Si4C3Ge (Amm2, orthorhombic), uniaxial strain ε = +2% along [001] by PBEsol → electronic density of states near the Fermi level (within about 0.2 eV) 0.118 states/eV per atom, total energy per atom referenced to zero strain 3.047 meV/atom, uniaxial stress (tension positive) 4.433 GPa
Mo2Ru3 (P-3m1), at 5 GPa by r2SCAN → electronic density of states near the Fermi level (within about 0.2 eV) 0.930 states/eV per atom
CuFeOS (P3m1) by PBEsol (remark: not the ground state) → electronic density of states near the Fermi level (within about 0.2 eV) 0.623 states/eV per atom, Fermi velocity averaged over the Fermi surface 1.861 10⁵ m/s, DOS spin polarization near EF -48.85 %, largest single-site spin moment (m_max) 3.647 Bohr magnetons
Li2ScTa (Pmm2, orthorhombic), uniaxial strain ε = +0.75% along [100] by PBE (remark: doubtful: the average over energy may be far from the value at the Fermi level itself, and can even change the other way) → electronic density of states near the Fermi level (within about 0.2 eV) 0.739 states/eV per atom
RuBr3 (P6_3/mcm, hexagonal), +2.4% (0001) biaxial strain, out-of-plane dimension fixed by PBE+D3(BJ) → electronic density of states near the Fermi level (within about 0.2 eV) 0.764 states/eV per atom, total energy per atom referenced to zero strain 2.211 meV/atom, avg. in-plane stress (+ = tension) 0.658 GPa
La3Al (Pm-3m) by LDA → electronic density of states near the Fermi level (within about 0.2 eV) 1.240 states/eV per atom
AgCu2Sn (Fm-3m, cubic), (111)-plane biaxial strain: +4.5% by LDA (VWN) → electronic density of states near the Fermi level (within about 0.2 eV) 0.253 states/eV per atom
RuPt (P-6m2, hexagonal), under 4 GPa pressure by rev-vdW-DF2 → electronic density of states near the Fermi level (within about 0.2 eV) 1.395 states/eV per atom, Fermi velocity averaged over the Fermi surface 3.603 10⁵ m/s
MoGeSi (I4mm, tetragonal), (001)-plane biaxial strain: -0.75% by LDA → electronic density of states near the Fermi level (within about 0.2 eV) 0.142 states/eV per atom
Cu3Au-type NbIr3, at the lattice parameters of ZrIr3 by PBEsol → electronic density of states near the Fermi level (within about 0.2 eV) 0.428 states/eV per atom, Fermi velocity averaged over the Fermi surface 5.626 10⁵ m/s
Pb2SnTiS6 (Pm, monoclinic) by r2SCAN → electronic density of states near the Fermi level (within about 0.2 eV) 0.087 states/eV per atom
LaCu2 (P6/mmm, hexagonal) by LDA → electronic density of states near the Fermi level (within about 0.2 eV) 0.589 states/eV per atom, Fermi velocity averaged over the Fermi surface 5.553 10⁵ m/s